{"compound": "NdCo2B2", "space_group": "I4/mmm", "method": "HSE06", "DOS near EF (about ±0.2 eV) [states/eV per atom]": 0.610, "spin polarisation near the Fermi level [%]": 54.45, "largest local magnetic moment (spin contribution) [μ_B]": 3.197}
{"compound": "Ge8S3Se3Te2", "space_group": "Cm, monoclinic", "method": "LDA", "electron effective mass [m_0]": 0.24}
{"compound": "Mo2Re2S7Se", "space_group": "Pm, monoclinic", "system": "neutral selenium interstitial (Se_i), 24-atom supercell, referenced to the pure elements", "method": "BEEF-vdW", "remark": "doubtful: it includes the strain energy of another functional's geometry", "formation energy [eV]": 3.49}
{"compound": "TaSnS4", "space_group": "P21/m, monoclinic", "system": "nanosheet, layer count 2", "method": "MVS", "DOS near EF (about ±0.2 eV) [states/eV per atom]": 0.214}
{"compound": "rock-salt GaTe", "space_group": "Fm-3m", "system": "Fe substituting for Ga, 1 in 27", "method": "PBEsol", "remark": "doubtful", "DOS near EF (about ±0.4 eV) [states/eV per atom]": 0.388}
{"compound": "PbFCl-type cerium(III) oxychloride", "space_group": "P4/nmm, tetragonal", "system": "(100) facet, 6.0 Å slab", "method": "PBEsol", "magnetization M [μB/atom]": 0.33}
{"compound": "Ti6RhCu", "space_group": "I4/mmm, tetragonal", "method": "PET-MAD-S 1.6 (machine-learned potential)", "C44 [GPa]": 83.44, "polycrystalline Poisson's ratio ν (Hill average)": 0.320, "longitudinal sound speed in the polycrystalline material [km s⁻¹]": 5.563, "transverse sound velocity vt of the polycrystalline aggregate [km s⁻¹]": 2.862, "Debye temperature from elastic constants [K]": 380.3}
{"compound": "B2 AgCd", "system": "(110) facet, 9.4 Å slab", "method": "r²SCAN", "remark": "doubtful", "DOS near EF (about ±0.2 eV) [states/eV per atom]": 0.312}
{"compound": "HfNb3C2N2", "space_group": "Cm, monoclinic", "system": "(010) facet, 6.1 Å slab", "method": "r2SCAN+SOC", "remark": "doubtful: it includes the strain energy of another functional's geometry", "γ_surf [J m⁻²]": 2.95}
{"compound": "TlMnSbI6", "space_group": "P312, trigonal", "method": "r2SCAN+rVV10", "remark": "doubtful: it includes the strain energy of another functional's geometry", "ΔEf [eV atom⁻¹]": -0.83}
{"compound": "Ni2Cu3Al3", "space_group": "P-62m, hexagonal", "system": "(10-10) facet, 5.6 Å slab", "method": "HSEsol", "work function [eV]": 4.53}
{"compound": "SrCa2Al", "space_group": "P4/mmm, tetragonal", "system": "(110) facet, 8.0 Å slab", "method": "r²SCAN", "work function [eV]": 2.85}